Computed values

Calculations on interstitial H in amorphous Sn-Zn-O with an Sn/Zn atomic ratio of 1/1 (155-atom sample no. 5) with r2SCAN + transition-state theory (remark: a learned potential made the glass; not checked against measurements) yield a H/D diffusivity ratio, DH/DD, at 100 °C of 2.0, a H/D diffusivity ratio, DH/DD, at 200 °C of 1.8, a H/D diffusivity ratio, DH/DD, at 300 °C of 1.7 and a H/D diffusivity ratio, DH/DD, at 400 °C of 1.6.
With ωB97M-V/SMD//B3LYP-D4, we obtain for the second transition state in the aqueous cleavage of the Si-N bond of Si(OH)2-NH in the ring Si(OH)2NH(SiH2NH) (a cluster model of silicon nitride) by water (helped by H3PO4) (3 further explicit waters, etchant at 1 mol/L, associative path; at this point: 2 H transfers) a Si–N(leaving group) Wiberg bond index of 0.61, an IAO atomic charge at the Si centre of 1.84 e and a leaving N atom charge (IAO) of -1.12 e.
Calculations on Ni migration by the interstitial mechanism in anatase TiO2 [I41/amd] (path: the lowest for long-range travel, charge +2) with HSE06 (remark: a rival form or path lies close; not checked against measurements) yield a migration volume (positive if pressure raises the barrier) of 1.5 Å3.
With HSE06//r2SCAN+rVV10, we obtain for the removal of one surface atom as GeCl(g) on Cl-covered buckled-dimer Si0.5Ge0.5(100)-p(2×2) (4.9 Cl per nm², starting from the bare surface) (1.23 nm² cell) (remark: not checked against measurements; an upper bound; one random arrangement of the alloy) a ΔE_removal at the most favorable site found, with any ligands drawn from the surface of 4.73 eV.